[HSE06] c-elemental silicon, Al–N defect pair (Al_Si–N_Si), charge -1, spin 1/2, about Cs symmetry, nucleus: Al with 1 N at 1.95 Å and 3 Si at 2.45 to 2.50 Å, part of the defect, 3.67 Å from the atom with the most spin: ²⁷Al nuclear quadrupole coupling constant (NQCC) = -3.07 MHz, EFG asymmetry parameter η = 0.23, N↑ − N↓ in the atom's Voronoi cell = 0.011 electrons, site-projected net spin of s character (PAW sphere) = -0.001 electrons, Nd↑ − Nd↓ in the atom's PAW sphere = 0.001 electrons
[r²SCAN+rVV10] MFM capacitor at V = 0 (film: Pca21 Hf0.5Zr0.5O2 (001), both electrodes: Mo (110)), 8 cation planes thick, ordered alloy, bcc Mo strained to fit the film, abrupt single-domain model, polarization counted from cubic fluorite, with W in place of all the outermost cations and 1 O added for each outermost cation at its top interface, polarized away from the top interface, planes counted from the interface that the polarization points away from (remark: not checked against measurements; the film became distorted at an interface): out-of-plane polar cation–anion displacement δz in cation plane 7 = 0.24 Å